First-principles data

Zr2B3 (space group Cmcm), +2% uniaxial strain along [001]
functional: HISS
density of states N(E) averaged over approximately E_F ± 0.2 eV: 0.205 states/eV per atom
ΔE vs. the undeformed cell: 7.421 meV atom⁻¹
uniaxial normal stress (compression negative): 10.36 GPa

In3BN3Sb (space group P3m1, No. 156)
functional: HSEsol
density of states N(E) averaged over approximately E_F ± 0.2 eV: 0.111 states/eV per atom

TaCo intermetallic (space group P4/mmm, No. 123)
functional: DFT (r2SCAN)
density of states N(E) averaged over approximately E_F ± 0.2 eV: 0.933 states/eV per atom
mean magnitude of the group velocity on the Fermi surface: 4.567 10⁵ m/s

SrRh2S6 (strontium rhodium sulfide) (space group P-31m, No. 162)
functional: r²SCAN-L
density of states N(E) averaged over approximately E_F ± 0.2 eV: 0.460 states/eV per atom

Pd3Al5 intermetallic (space group Pmmm, No. 47)
functional: DFT (LDA)
density of states N(E) averaged over approximately E_F ± 0.2 eV: 0.289 states/eV per atom

V4N (vanadium nitride) (space group Pm-3m, No. 221), +1% biaxial strain parallel to (110), zero out-of-plane strain
functional: hybrid DFT (HSE06)
density of states N(E) averaged over approximately E_F ± 0.2 eV: 0.731 states/eV per atom
ΔE vs. the undeformed cell: 2.861 meV atom⁻¹
average in-plane stress (tensile positive): 3.759 GPa

Hf3Pt intermetallic (space group Pm-3n, No. 223)
functional: PBEsol+SOC
density of states N(E) averaged over approximately E_F ± 0.2 eV: 1.125 states/eV per atom

Cr5Ir intermetallic (space group P4/mmm, No. 123)
functional: DFT (PBEsol)
density of states N(E) averaged over approximately E_F ± 0.2 eV: 1.016 states/eV per atom
degree of spin polarisation around E_F: 6.79 %
largest local magnetic moment (spin contribution): 0.413 Bohr magnetons

ReF6 (rhenium fluoride) (space group R-3, No. 148)
functional: DFT (LDA)
density of states N(E) averaged over approximately E_F ± 0.2 eV: 1.014 states/eV per atom
degree of spin polarisation around E_F: 96.42 %
largest local magnetic moment (spin contribution): 0.747 Bohr magnetons

NbSn2SSe5 (space group P3m1, No. 156), under 1.5 GPa pressure
functional: DFT (LDA)
density of states N(E) averaged over approximately E_F ± 0.2 eV: 0.282 states/eV per atom

Mg2CoZn3 intermetallic (space group R-3m, No. 166), [11-20]–[1-100] shear strain: +1.2%
functional: hybrid DFT (HSE06)
density of states N(E) averaged over approximately E_F ± 0.2 eV: 0.429 states/eV per atom
ΔE vs. the undeformed cell: 0.271 meV atom⁻¹
shear stress τ: 0.529 GPa

fcc Pd, +1.5% biaxial strain parallel to (111), zero out-of-plane strain
functional: vdW-DF3-opt1
density of states N(E) averaged over approximately E_F ± 0.2 eV: 2.364 states/eV per atom
mean magnitude of the group velocity on the Fermi surface: 2.762 10⁵ m/s